Calculated properties

Formula; Case; Theory; Remark; Result
gaseous Rh(N2); name: (dinitrogen)rhodium; binary-encounter-Bethe (BEB) theory on G0W0 levels//ωB97X-D3(BJ); not checked against measurements; "electron-impact TICS at 8 eV 0.126 Å²; electron-impact TICS at 10 eV 1.12 Å²; electron-impact TICS at 12 eV 2.25 Å²; electron-impact TICS at 15 eV 3.66 Å²; electron-impact TICS at 20 eV 5.78 Å²; electron-impact TICS at 30 eV 8.61 Å²"
tellurium-doped diamond (Fd-3m, 0.781% of C sites substituted, 1.4×10²¹ cm⁻³); neutral dopants in a periodic supercell, lattice constants fixed at the undoped r2SCAN values, 3m site symmetry, without SOC; r²SCAN; "not checked against measurements; another form is close in energy, and other methods may prefer it"; "theoretical average energy of the Te p in-gap band measured from the valence-band maximum 3.66 eV; theoretical Te p in-gap band minimum above the valence-band edge 3.37 eV; theoretical upper edge of the Te-p gap band vs. VBM 3.84 eV; electron occupancy of the Te p-derived defect level in the gap 100 %; Te share of the in-gap Te p level 35 %"
adsorbate-free Co(0001); "Cl atom (bonded to 3 Co of the surface; one of 4 alike) of reacted SnCl4 (split into Sn (on Co) and 4 × Cl (on Co)), 1.19 nm⁻² coverage"; RPBE ΔSCF on r2SCAN+rVV10 geometries; "its lab check passed, but had no case like this; other products may be lower"; EB(Cl 2p3/2) (EF = 0, calibrated to one experimental line) 198.68 eV
amorphous indium gallium zinc oxide with an atomic ratio of In:Ga:Zn = 1:1:2; "Ga atom (with a share of the trapped electrons; neighbours O at 1.91, 1.94 and 1.94 Å; nearest metal Ga at 2.44 Å; 1.54 Å from the defect) at an O vacancy holding one H (charge -1; as H on metal; the missing O was bonded to 2 Ga and 1 Zn; nearest metals Ga at 1.5 Å, Ga at 1.7 Å, Zn at 2.1 Å, Zn at 3.2 Å and Zn at 3.4 Å)"; r²SCAN; "such values missed their lab check; a learned potential made the glass; metals trap two of the electrons, and in HSE06 such forms are almost never as stable as charge +1"; "⁷¹Ga quadrupolar coupling constant C_Q -28.4 MHz; quadrupolar asymmetry 0.25"